DFT results

Crystal; Symmetry; System; Functional; Remark; Result
amorphous Al2O3 on amorphous InGaZnO4; -; "O atom (bonded to 1 Ga at 1.78 Å and 2 Zn at 1.95 to 1.96 Å; 4.0 Å from the defect's centre; 1.3 Å into the amorphous InGaZnO4 from the interface) at an O vacancy with added N (charge +2; spin moment 1 μB; 2.6 Å into the amorphous InGaZnO4 from the interface) in a stack"; PBEsol ΔSCF on HSE06 geometries; "atoms' shifts narrowly missed their lab check; one small model of the interface; includes a wider rearrangement of the stack; atoms move off their sites"; "initial-state part of the O 1s shift (relative to the same atom without the defect) 0.91 eV; final-state (screening) part of the O 1s shift (relative to the same atom without the defect) 0.15 eV"
H2 dissociation (H2* → 2 H*) on Rh(111) with 1.3 preadsorbed Cp ligands per nm²; -; periodic surface cell of 1.57 square nanometres; rev-vdW-DF2; "this method missed its lab check on clean surfaces' barriers; it may split as it lands"; activation barrier from the adsorbed reactant 0.00 eV
WSi2; I4/mmm, No. 139; free-standing 0.44 nm diameter [001] nanowire, 9-atom W3Si6 repeat unit; PBEsol on rescaled r2SCAN geometries; partly reconstructed from the ideal cut; "largest atomic magnetic moment 0.36 μB; lowest atomic magnetic moment (negative if opposed to the largest) -0.01 μB; net sum of the atomic magnetic moments (per 9-atom cell) 0.63 μB"
Y on Si's site in a stack of amorphous SiO2 between Ru(0001) electrodes with 1.1 more O per nm²; -; 2.6 Å from the electrode's outer plane at interface 1, at a site bonded to 4 O, 10.5×10¹³ per cm²; LAK; "one site in one model; another form of the defect shifts it differently; only its sign was checked against measurements"; shift of the electron barrier (positive if the effective work function rises) 0.59 eV
a-InGaZnO (In:Ga:Zn = 3:1:2); -; "O atom (bonded to 2 In and 2 Zn; to 3 In and 1 Zn without the defect; 3.67 Å from the defect) at interstitial H (charge +1; as a hydroxyl; nearest metals Zn at 2.4 Å, In at 2.5 Å, Ga at 2.6 Å, Ga at 2.9 Å and In at 2.9 Å)"; DFT (r2SCAN); "such values missed their lab check; a learned potential made the glass; includes a lasting rearrangement of the glass"; "quadrupole coupling C_Q of ¹⁷O -2.45 MHz; field-gradient asymmetry η 0.89"
vapor-phase ligand metathesis of MoF6 with SiH2I2 giving MoF5I and SiH2FI; -; -; PBE0-D3(BJ)//ωB97X-D3(BJ); not checked against measurements; activation enthalpy at 298 K (from separated reactants, singlet path) 92.0 kJ/mol
an isolated pair of neutral Zn and As atoms; -; lowest electronic state found, head-on collision, by centre-of-mass energy; scalar-relativistic r2SCAN; not checked against measurements; "distance of closest approach (at 1000 eV) 0.575 Å; distance of closest approach (at 3000 eV) 0.4003 Å"
gaseous TaCl4(OH); -; name: tetrachloro(hydroxo)tantalum; ωB97X-D3(BJ); -; largest Cl-Ta-O angle 120 degrees
lone Sb adatom at a step of Mo(110) whose edge runs along a close-packed row; -; -; RPBE; not checked against measurements; adsorption energy at the step's foot, from the free atom (negative if bound) -4.533 eV
Ir(111) with one fcc-bound O atom per four top-layer Ir atoms (2×2 periodicity); -; "C atom (in C2H5; bonded to 2 H and C, and to Ir of the surface) of reacted GaEt3 (split into C2H5Ga (on Ir and O), C2H5 (on O) and C2H5 (on Ir)), adsorbed at an areal density of 0.98/nm²"; r2SCAN ΔSCF on r2SCAN+rVV10 geometries; "not checked against measurements; other products may be lower"; "core-level C 1s binding-energy shift (relative to C bonded to 2 H, C and Ga in gaseous GaEt3, after adding the adsorbate-free surface's work function) -1.10 eV; initial-state part of the C 1s shift (relative to C bonded to 2 H, C and Ga in gaseous GaEt3, after adding the adsorbate-free surface's work function) 1.59 eV; final-state (screening) part of the C 1s shift (relative to C bonded to 2 H, C and Ga in gaseous GaEt3, after adding the adsorbate-free surface's work function) -2.69 eV"
reaction Ti(N(CH3)2)* → Ti(CH3NCH2)* + H* on Si-terminated C49-TiSi2(021) (axes a < c < b); -; -; harmonic transition-state theory on optB88-vdW//rev-vdW-DF2; "the same calculation in rev-vdW-DF2 missed its lab check on barriers; the barrier may be too low, as DFT didn't follow the whole path"; "log10 of the forward rate constant in s⁻¹ (200 °C) 2.6; log10 of the forward rate constant in s⁻¹ (300 °C) 4.3; log10 of the forward rate constant in s⁻¹ (400 °C) 5.5; log10 of the backward rate constant in s⁻¹ (300 °C, per site at unit coverages) 6.4"
an isolated pair of neutral He and Al atoms; -; lowest electronic state found, relative to the separate atoms; scalar-relativistic Hartree-Fock; not checked against measurements; "interaction energy (1.2 Å apart) 4.668 eV; interaction energy (1.3 Å apart) 3.307 eV; interaction energy (1.4 Å apart) 2.432 eV; interaction energy (1.5 Å apart) 1.848 eV; interaction energy (1.6 Å apart) 1.439 eV; interaction energy (1.8 Å apart) 0.905 eV"
acid dissociation [WO2(C2H3O2)(OH)2(H2O)]⁻ ⇌ [WO2(C2H3O2)(OH)3]²⁻ + H⁺ in aqueous solution; -; ligand, in any protonation state: acetate; PBE0-D3(BJ)/SMD//B3LYP-D4 with 12 explicit outer waters; "the same calculation in ωB97M-V/SMD missed its lab check; the method's mean absolute error on like measurements is 2.2 log units"; pKa at 25 °C 7.4
gas-phase reaction Ge(OMe)4 → GeH(OMe)3 + HCHO; -; -; r2SCAN-D4//PBE0-D3(BJ); not checked against measurements; reaction enthalpy at 298 K 134.3 kJ/mol
non-crystalline Ga-Zn oxide of metal composition Ga:Zn = 1:1; -; "O atom (bonded to 1 Ga and 3 Zn; 2.68 Å from the defect) at an O vacancy holding one H (charge -1; as H on metal; the missing O was bonded to 3 Ga; nearest metals Ga at 1.8 Å, Ga at 1.9 Å, Ga at 2.3 Å, Zn at 3.1 Å and Zn at 3.2 Å)"; DFT (r2SCAN); "not checked against measurements; a learned potential made the glass; metals trap two of the electrons, and in HSE06 such forms are almost never as stable as charge +1; without the cell's charged background, about 0.2 eV higher per unit of positive charge; with the core hole its sign may differ"; "initial-state O 1s binding-energy shift (relative to its element's mean in the defect-free film) -0.23 eV; initial-state O 1s binding-energy shift (relative to the same atom without the defect) -0.13 eV"
SiOCN glass (H atomic fraction 11%, model stoichiometry Si40O40N18C10H14); -; reaction Si-N + H2 → Si-H + H-N of one molecule with one Si-N bond, one site chosen for a low-lying TS, bond length 1.73 Å, attacked Si neighbors: 2 O + 1 N + 1 C, leaving N neighbors: 3 Si, angles to the bond: 107°, 135°; PBE0-D3(BJ) on r2SCAN+rVV10 geometries; "the same calculation in r2SCAN+rVV10 missed its lab check on reaction energies; the glass is a bond-switching model; the attacked bond doesn't fully break"; reaction energy (from the free gas and the empty glass, negative if favourable) 1.30 eV
single K atom on freestanding 1T-HfS2 monolayer with two S vacancies at nearest sites on opposite faces; -; as-landed position, N_sheet = 46 with PBC; r2SCAN+rVV10; -; "highest filled level relative to the vacuum (on the atom's side) -4.04 eV; lowest empty level relative to the vacuum (on the atom's side) -3.92 eV"
LaAlO3 (perovskite); -; epitaxial (001) film at +2% misfit strain, orthorhombic Imma; HSE06 on r2SCAN+rVV10 geometries; not checked against measurements; theoretical band gap 4.90 eV
α-quartz SiO2; P3221; Sn on Si's site next to interstitial O, charge +1, spin 1/2, about C1 symmetry, nucleus: O with 1 O at 1.32 Å and 1 Sn at 2.20 Å, part of the defect and with the most spin; hybrid DFT (HSE06); -; net p spin on the atom (in its PAW sphere) 0.483 electrons
SiO2 on Si(111); -; "Si atom (bonded to 1 O at 1.67 Å and 3 Si at 2.32 to 2.38 Å; 5.4 Å from the defect's centre; 0.8 Å into the Si from the interface) at interstitial H (charge +1; 1.2 Å into the amorphous SiO2 from the interface) in a stack"; HSE06 ΔSCF; "atoms' shifts narrowly missed their lab check; one small model of the interface; a lower structure may be missing; the frozen core made Si's shifts 12% too large in test molecules"; core-level Si 2p binding-energy shift (relative to the mean line inside the Si without the defect) 1.31 eV
gas-phase ion-pair dissociation e⁻ + CFCl → CCl⁺ + F⁻ + e⁻; -; -; B2GP-PLYP-D3(BJ)//ωB97X-D3(BJ); not checked against measurements; thermochemical threshold energy at 0 K 10.37 eV
amorphous Si3N4 with 4.3 NH2 and 4.3 NH per nm²; -; "etch step (*N)2SiF2 + HF(g) → (*N)SiF3 + *NH (HF breaking the Si-N back bond; once the site has reacted with 1 HF), at the Si that starts bonded to F at 1.59, F at 1.61, N at 1.73 and N at 1.75 Å, whose 1.73 Å bond breaks, 1.16 nm² cell"; r2SCAN+rVV10; "one patch of a glass that a learned potential made; one site of one small amorphous model; the surface is metastable, as it has a lower form"; "highest occupied level of the slab (before the step, relative to vacuum) -4.89 eV; lowest unoccupied level of the slab (before the step, relative to vacuum) -0.87 eV"
bond-breaking step that turns adsorbed CH3CHCH into adsorbed CH3CCH plus hydrogen adatom on Hf/N-terminated HfN(100); -; -; RPBE//rev-vdW-DF2; "not checked against measurements; the program warned about an electronic state"; reaction energy (each species adsorbed separately) 0.20 eV
CF3 on clean CoSi2(111) with a Si-Co-Si trilayer termination; -; coverage 0.91 per nm², reacted: split into CF2 (on Co and Si) and F (on Si), 1 C-F bond opened; rev-vdW-DF2; "not checked against measurements; other products may be lower"; reactive adsorption energy from the gas (negative if exothermic) -3.25 eV
gaseous SnH3(SiMe3); -; name: trihydrido(trimethylsilyl)tin; CCSD(T)//ωB97X-D3(BJ); not checked against measurements; "vertical ionization energy 9.22 eV; adiabatic ionization energy 8.29 eV"
Al(CH3CH(CH3)O)(C2H5)2 on the Al-terminated γ-TiAl(110) surface; -; -; rev-vdW-DF2; "this method missed its lab check on binding energies; some starts fell apart, so it may be short-lived"; "harmonic free energy of adsorption at 10 Pa (200 °C) -0.47 eV; harmonic free energy of adsorption at 10 Pa (300 °C) -0.15 eV; harmonic free energy of adsorption at 10 Pa (400 °C) 0.17 eV"
monoclinic HfO2(010) between W(110) electrodes; -; "W atom (bonded to 2 O at 2.08 to 2.22 Å and 8 W at 2.67 to 3.26 Å; in the electrode's outer plane) in a stack"; LAK ΔSCF on r2SCAN geometries; "atoms' shifts narrowly missed their lab check; one small model of the interface"; "core-level W 4f7/2 binding energy (from the Fermi level, calibrated to one measured line) 31.23 eV; core-level W 4f binding-energy shift (relative to the mean line inside the electrode) 0.16 eV"
freestanding rutile-type SnO2 (P42/mnm) nanosheet with (100) faces and a thickness of 6 cation layers; -; 2×1 slab model with a 30 Å² cross section, 2 HF added to each of its two faces; r2SCAN+rVV10; not checked against measurements; "change from the bulk in the spacing between cation layers 1 and 2 (counted from the surface, mean of both faces) -0.4 %; change from the bulk in the spacing between cation layers 2 and 3 (counted from the surface, mean of both faces) -0.2 %; change from the bulk in the spacing between cation layers 3 and 4 (counted from the surface, mean of both faces) -0.1 %"
4L-WSe2 in the AbA/CaC/BcB/CbC configuration; -; stacking sequence read from the bottom up, capital letters denote anions; HSE06 on r2SCAN+rVV10 geometries; not checked against measurements; theoretical band gap 1.66 eV
gaseous MnBr2⁻; -; quintet, anion of: manganese dibromide; ωB97X-D3(BJ); -; zero-point energy 0.040 eV
Ag ad-cluster of 6 atoms on Ag(111); -; adsorbed without reacting with the surface; r2SCAN+rVV10; this method missed its lab check; energy of the heaped or upright form less the flat-lying form 0.31 eV
(2×1)-reconstructed Si(100) surface with each dimer atom capped by one H; -; "O atom (in C6H15O3Si; bonded to C and Si; one of 3 alike) of the adsorbed product of the step Si-H* + Si(OEt)4 → Si-Si(OEt)3* + EtOH, adsorbed at an areal density of 0.85/nm²"; r2SCAN ΔSCF on r2SCAN+rVV10 geometries; "its lab check passed, but had no case like this; the product may have lower forms"; core-level O 1s binding energy (from the vacuum level of the adsorbate-free surface, calibrated to one measured line) 536.58 eV